First-principles data

[SCAN] BeCu2F4 (I-42m): volume = 11.0 Å³/atom
[DFT (PBEsol)] V6RhGa (Pm-3): lowest optical phonon at the zone centre (negative if imaginary) = 147.9 cm⁻¹
[HLE17] Ti2Se3 (P2_1/m) (remark: doubtful: the average over energy may be far from the value at the Fermi level itself, and can even change the other way): density of states within about 0.2 eV of the Fermi level = 0.543 states/eV per atom
[DFT (r2SCAN)] Os5Sn2Si (I4/mmm): density of states within about 0.4 eV of the Fermi level = 0.665 states/eV per atom